bare (110) face of molybdenum, reaction ZnEt2 → ZnEt* + Et* (ZnEt2 = diethylzinc), 1.12 nm² supercell / rev-vdW-DF2//r2SCAN+rVV10 (remark: not checked against measurements) / ΔE_rxn (separated reactants → adsorbed products) -2.42 eV
InGaZnO4 (P2/m, monoclinic), Sn(In)-V(In) associate, ordered cation arrangement, most stable geometry at each charge q / HSEsol (remark: not checked against measurements) / charge-state transition level (1−/2−) referenced to the VBM 1.15 eV / pressure dependence of the (-1/-2) level above E_V, d(E_T − E_V)/dP -4 meV/GPa / ∂(E_CBM − ε(-1/-2))/∂P 27 meV/GPa
single lithium adatom on an unsupported perfect monolayer of h-BN / RPBE on r2SCAN+rVV10 geometries (remark: the same calculation in r2SCAN+rVV10 missed its lab check) / E_b at the lowest-energy site, relative to the free atom (positive = bound) -0.06 eV / saddle-point energy for passing through, measured from the free-atom limit 6.71 eV
reaction Ru(C6H6)(chd)* → Ru(chd)* + C6H6* on Ru(0001) precovered with 7.5 H per nm², 1.59 nm² cell, chd: 1,3-cyclohexadiene / harmonic transition-state theory on rev-vdW-DF2 (remark: this method missed its lab check on clean surfaces' barriers; the path may rise further; only an estimate, as no saddle converged; may be too fast, as any rise to the separated fragments isn't counted) / base-10 logarithm of the forward reaction rate constant in s⁻¹ at 200 °C 2.7 / base-10 logarithm of the forward reaction rate constant in s⁻¹ at 300 °C 4.4 / base-10 logarithm of the forward reaction rate constant in s⁻¹ at 400 °C 5.6
SiBr2I* on Si-terminated Mo3Si(110) / rev-vdW-DF2 / sum of net atomic Bader charges over the adsorbate -0.40 e / adsorption-induced work function change at a coverage of one adsorbate per 1.35 nm² 0.20 eV / top harmonic vibrational frequency of the adsorbed species 417 cm-1
the reaction Al(CH3)* + H* → Al* + CH4* on Al/Sc-terminated Al3Sc(111) / rev-vdW-DF2 (remark: this method puts whole depositions too far uphill) / energy change of the surface reaction, each species adsorbed on its own 0.23 eV
Si(111) with one H bonded to every outermost Si atom, etch step (*Si)2SiCl2 → the surface without it + SiCl2(g) (SiCl2 leaving; once the site has reacted with 1 HCl), 1.15 nm² surface cell / RPBE//r2SCAN+rVV10 (remark: r2SCAN+rVV10 missed its lab check on barriers; the saddle may be that of another motion) / activation energy 1.92 eV / transition-state energy relative to the adsorbed products 0.10 eV / largest cumulative energy rise from any state to a later one on the reaction and desorption pathway 1.92 eV
wurtzite GaN (P63mc, hexagonal), Sr(Ga) center, M_tot = 1 μ_B at q = 0, M_tot = 0 μ_B at q = -1 / DFT (r2SCAN) (remark: such barriers missed their lab check, and real ones can be far lower) / E_b,n (classical, CC diagram, q = 0 before capture) 0.99 eV / non-radiative electron-capture barrier by Marcus theory, starting from charge state 0 1.84 eV / activation barrier for capture of a hole at charge -1, Marcus model 0.00 eV
wurtzite AlN doped with 25% B on the cation sites, fully relaxed, single Al36B12N48 SQS / hybrid DFT (HSE06) (remark: the same calculation in r2SCAN+rVV10 missed its lab check) / piezoelectric coupling coefficient k_t^2 3.3 %
gas-phase reaction SiH3I → SiH2 + HI / CCSD(T)//PBE0-D3(BJ) / ΔH_rxn at 298 K 297.9 kJ mol⁻¹
amorphous In-Ga-Zn-O (In:Ga:Zn = 2:1:3), O atom (bonded to 1 In, 1 Ga and 2 Zn; 3.43 Å from the defect) at interstitial H (charge -1; as a hydroxyl; nearest metals In at 2.5 Å, Zn at 2.7 Å, In at 2.8 Å, In at 2.8 Å and In at 3.1 Å) / DFT (r2SCAN) (remark: not checked against measurements; a learned potential made the glass; it may ionize in a larger cell; metals trap two of the electrons, and in HSE06 such forms are almost never as stable as charge +1; includes a lasting rearrangement of the glass; without the cell's charged background, about 0.2 eV higher per unit of positive charge; with the core hole its sign may differ) / O 1s binding energy shift in the initial-state approximation, relative to the O mean in the pristine film 0.20 eV / initial-state ΔBE(O 1s) vs. the same atom without the defect 0.29 eV
(Mg, Ta)-codoped w-AlN with Mg on 33.3% and Ta on 16.7% of cation sites, fully relaxed, single Al24Mg16Ta8N48 SQS / r2SCAN+rVV10 / effective CN of Al 3.8 / mean interatomic distance from Al to its bonded neighbors 1.898 Å / effective CN of Ta 3.9 / mean interatomic distance from Ta to its bonded neighbors 1.951 Å / effective CN of Mg 3.9 / mean interatomic distance from Mg to its bonded neighbors 2.050 Å
hydrogen interstitial (H_i) in a-In-Sn-Zn-O with In:Sn:Zn = 3:1:2, 145-atom supercell, sample 1, E_F at the CBM, referenced to ½H2 / DD-PBE0 (remark: a learned potential made the glass; the activation energy is too high, to judge by measurements) / combined formation (lowest) and long-range migration energy, E_f + E_b, in the +1 charge state 0.22 eV
Lu adatom on (111)-oriented L12 Al3Lu with a mixed Al/Lu outermost layer, bulk-terminated surface / DFT-PBEsol (remark: the same calculation in r2SCAN missed its lab check on pure metals' adatoms; this ideal face wouldn't be stable in equilibrium) / migration energy E_m 0.46 eV / Q (E_f + E_m) for the stoichiometric crystal at 300 °C 1.86 eV
the reaction SiH* → H* + Si* on Si-terminated TiSi(210) (axes b < c < a) / harmonic transition-state theory on r2SCAN+rVV10//rev-vdW-DF2 (remark: the same calculation in rev-vdW-DF2 missed its lab check on barriers) / base-10 logarithm of the forward reaction rate constant in s⁻¹ at 200 °C 10.4 / base-10 logarithm of the forward reaction rate constant in s⁻¹ at 300 °C 10.9 / base-10 logarithm of the forward reaction rate constant in s⁻¹ at 400 °C 11.3 / base-10 logarithm of the per-site reverse rate constant in s⁻¹ at 300 °C and unit coverages 9.6
gaseous CF3CF=CH2, name: 2,3,3,3-tetrafluoropropene / r2SCAN-D4//ωB97X-D3(BJ) (remark: not checked against measurements; the ion is at best metastable) / anion vertical detachment energy 0.65 eV
a stack of amorphous SiO2 on β-Ga2O3(-201), interface 2 / DFT (r2SCAN) (remark: one small model of the interface; the same calculation in HSE06 missed its lab check) / valence band offset (VBM of β-Ga2O3 less that of amorphous SiO2) 0.33 eV / conduction band offset (CBM of amorphous SiO2 less that of β-Ga2O3) 3.01 eV
NH3 adsorbed on amorphous Al2O3 with 7.2 F per nm², coverage 0.90 per nm², intact / RPA@PBEsol//r2SCAN+rVV10 (remark: not checked against measurements; one small patch, and a learned potential made the glass; the surface is metastable, as it has a lower form; a bond of the surface opens) / adsorbate binding energy E_b (more negative = stronger binding) -1.64 eV
gas-phase dissociative electron attachment e⁻ + GeMeBr → GeMe⁻ + Br / PBE0-D3(BJ)//ωB97X-D3(BJ) (remark: not checked against measurements) / E_th (thermochemical, 0 K) 2.75 eV
Dy2O3 (Ia-3), Si on Dy's site, on the 24d site with 6 O neighbours at a mean 2.28 Å / hybrid DFT (HSE06) (remark: this method missed its lab check on levels) / full width at half maximum of the emission band at 300 K for hole capture at charge 0 0.60 eV
one Li atom on free-standing monolayer 1T-HfSe2 with two Se vacancies, one in each face and as close as they can be / r2SCAN+rVV10 (remark: this method missed its lab check; the empty opening is metastable) / E_b at the lowest-energy site, relative to the free atom (positive = bound) 2.40 eV / saddle-point energy for passing through, measured from the free-atom limit -1.09 eV / ΔE at the most stable site vs. bulk Li -0.78 eV / energy at the through-sheet saddle point with respect to bulk lithium 0.53 eV / lowest-energy-site energy with respect to an adatom on the pristine monolayer 0.28 eV / ΔE_TS for passing through the sheet (ref. adatom on pristine sheet) 1.60 eV
hydroxylated monoclinic HfO2(-111) with terminal and bridging OH densities of 2.3 and 2.3 nm⁻² respectively, band of the bend of OH bonded to two Hf (the highest in wavenumber of 4 such; one mode per cell) at the reacting site before the step (O)2HfCl2* + H2O → (O)2HfCl(OH)* + HCl (earlier: HfCl4 binds at O-H and loses Cl as HCl, then the grafted group loses Cl as HCl to another O-H), cell area 1.3 nm² / r2SCAN+rVV10 (remark: such values missed their lab check in r2SCAN+rVV10) / harmonic normal-mode frequency 1050 cm-1 / ω_harm (D in place of H) 763 cm-1
bare Cu(111), (cyclopentadienyl)tris(dimethylamido)hafnium adsorbed on a full inhibitor layer of benzotriazole (bound by benzotriazole → C6H4N3* + ½ H2; 4.7 per nm²), less one molecule per cell,, 1.48 nm² cell, gas at 10 Pa / transition-state theory on rev-vdW-DF2//r2SCAN+rVV10 (remark: not checked against measurements; with estimated vibrations) / log10 of the equilibrium fractional coverage by the intact molecule at 250 °C, ignoring reactions -9.6
amorphous In-Ga oxide (In:Ga = 1:1), O atom (of a hydroxyl; neighbours Ga at 1.89 Å (which has 4 O), In at 2.30 Å (6 O), In at 2.46 Å (5 O); H at 0.980 Å; 0.98 Å from the defect) at interstitial H (charge -1; as a hydroxyl; nearest metals Ga at 2.4 Å, In at 2.6 Å, In at 2.7 Å, Ga at 2.8 Å and Ga at 2.9 Å) / LAK on r2SCAN geometries (remark: such values missed their lab check; a learned potential made the glass; the structure isn't a minimum in HSE06; metals trap two of the electrons, and in HSE06 such forms are almost never as stable as charge +1; includes a lasting rearrangement of the glass; the sign means little, as η is near 1) / oxygen-17 quadrupolar coupling C_Q -5.31 MHz / EFG asymmetry parameter η 0.80
bare (110) face of tungsten, reaction Mo(CO)6 → Mo(CO)5* + CO* at a full inhibitor layer of benzaldehyde (bound by benzaldehyde → C7H5O* + ½ H2; 2.0 per nm²), surface cell area 1.48 nm², p = 10 Pa / transition-state theory on optB88-vdW//r2SCAN+rVV10 (remark: not checked against measurements; from a constrained structure, not a true saddle; with estimated vibrations) / lg(r_net / s⁻¹) per site, competing pathways excluded, T = 150 °C -4.2 / lg(r_net / s⁻¹) per site, competing pathways excluded, T = 250 °C -3.9 / lg(r_net / s⁻¹) per site, competing pathways excluded, T = 350 °C -3.9
Pt (Fm-3m), interstitial O, most stable site, O next to 4 Pt, O taken from H2O with release of H2 / PBEsol on rescaled r2SCAN geometries (remark: the same calculation in r2SCAN missed its lab check on heats of solution; run without spin, though r2SCAN would give the crystal moments) / E_sol (no ZPE) 4.30 eV / energy of solution corrected for zero-point vibrations using r2SCAN frequencies 4.09 eV
atomic F adsorbed on amorphous SiO2 with 2.1 OSiMe3 and 2.1 OH per nm², 0.69/nm² coverage / HSE06-D3//r2SCAN+rVV10 (remark: not checked against measurements; one small patch, and a learned potential made the glass; the surface is metastable, as it has a lower form; at best metastable, as a reacted form is lower in r2SCAN+rVV10; a bond of the surface opens) / adsorbate binding energy E_b (more negative = stronger binding) -1.49 eV / ΔE_ads relative to ½ F2(g) -0.71 eV
an O vacancy in amorphous In-Ga-Zn oxide (In:Ga:Zn = 2:3:1), 174-atom sample no. 4 / HISS + transition-state theory with r2SCAN prefactors (remark: a learned potential made the glass; not checked against measurements; the highest saddle's energy is only estimated; corrected for the glass's own relaxation) / log10 of the defect diffusion coefficient in cm²/s at 100 °C, with the Fermi level at the CBM and trapping at charge 0 -24.7 / log10 of the defect diffusion coefficient in cm²/s at 200 °C, with the Fermi level at the CBM and trapping at charge 0 -19.5 / log10 of the defect diffusion coefficient in cm²/s at 300 °C, with the Fermi level at the CBM and trapping at charge 0 -16.0 / log10 of the defect diffusion coefficient in cm²/s at 400 °C, with the Fermi level at the CBM and trapping at charge 0 -13.6
NH3* → NH2* + H* on Rh(111) precovered with 3.0 CH2CHCH2/nm², surface cell area 1.01 nm² / r2SCAN+rVV10//rev-vdW-DF2 (remark: not checked against measurements; the slab's lower magnetic state isn't used) / energy change of the surface reaction, each species adsorbed on its own -0.06 eV
SrCu2Ga (R-3m) / DFT (r2SCAN) (remark: not checked against measurements) / Sr s-orbital share of the PDOS at E_F 7 % / percentage Sr p character of the projected density of states at the Fermi level 2 % / Sr d-orbital share of the PDOS at E_F 8 % / Cu s-orbital share of the PDOS at E_F 6 % / percentage Cu p character of the projected density of states at the Fermi level 6 % / Cu d-orbital share of the PDOS at E_F 17 %
MgAl2O4 spinel (Fd-3m), La on Al's site, with the pure elements as reservoirs / rev-vdW-DF2 with HSE06 band edges (remark: not converged with the cell's size; not checked against measurements) / formation energy ΔE_f with the Fermi level at the center of the bandgap 3.30 eV / thermodynamically stable charge state at E_F = E_VBM + E_g/2 0.00 e
HF2⁻ attack on a GeH(GeH3)2-SiH3 cluster representing SiGe with Ge–Si bond rupture in aqueous medium, 3 more waters included explicitly, 1 mol dm⁻³ etchant, proceeds directly with no adduct / LC-ωPBE-D3(BJ)/SMD//B3LYP-D4 (remark: this method missed its lab check; the change with temperature is unreliable; ωB97M-V's barriers for Ge and SiGe are far above those from measured etch rates) / log10(k_Eyring/s⁻¹) per bond at 80 °C with 1 mol/L etchant -17.3